silanol-terminated SiO2 (α-cristobalite, (101) face) with 4.9 single ≡Si–OH sites per nm², Sb atom (in C6H18Cl2GeSbSi2; bonded to Ge and 2 Si) of the adsorbed product of the step O-GeCl3* + Sb(SiMe3)3 → O-GeCl2(Sb(SiMe3)2)* + SiMe3Cl (earlier: GeCl4 binds at O-H and loses Cl as HCl), coverage 0.61 per nm² by r²SCAN on r²SCAN+rVV10 geometries (remark: the product may have lower forms) → Bader effective charge of antimony in the ground state -0.13 e
beta-Ga2O3 in C2/m, Ti on Ga's site next to interstitial H, charge +1, spin 1/2, on the Ga site with 6 O at a mean 2.00 Å, about C1 symmetry, nucleus: Ga with 6 O at 1.92 to 2.13 Å, 3.19 Å from the atom with the most spin by r²SCAN on HSE06 geometries (remark: the isotropic part lacks core polarization; in a test radical the isotropic part was over 25% off the all-electron value) → A_iso(⁶⁹Ga) 85.4 MHz, anisotropic part (A∥ − a_iso)/2 of the ⁶⁹Ga hyperfine interaction 0.82 MHz